Calculated properties

SiF2/CoSi2(111), clean surface, Si-Co-Si trilayer termination, molecularly adsorbed at 0.91 per nm² | r2SCAN+rVV10 | nearest adsorbate Si–surface Si bond distance: 2.40 Å | minimum Si-Co distance between adsorbate Si and surface Co: 2.16 Å | maximum change in Si–F bond length upon adsorption: -0.013 Å